Heusler ScPd2In (space group Fm-3m) by optB88-vdW (remark: without LO-TO splitting) -> highest optical phonon frequency at Γ 197 cm-1
NaLuPo2 (space group No. 166), +1.6% uniaxial strain parallel to [11-20] by PBEsol (remark: without LO-TO splitting) -> highest optical phonon frequency at Γ 146 cm-1
TaW4Ru (space group No. 164) by PBEsol (remark: without LO-TO splitting) -> highest optical phonon frequency at Γ 201 cm-1
MgYAuGa (space group No. 216), uniaxially strained by +2% along [110], zero transverse strain by PBEsol (remark: without LO-TO splitting) -> highest optical phonon frequency at Γ 215 cm-1